Simulation summary

When Sc-doped zinc-blende Zn0.67Mg0.33O (4.17% of cation sites) with 2.08% compensating cation vacancies (cell and ions relaxed to zero stress, single Zn29Mg16Sc2O48 SQS cell) is calculated with r2SCAN+rVV10 (remark: not checked against measurements), the lattice parameter a is 4.556 angstrom.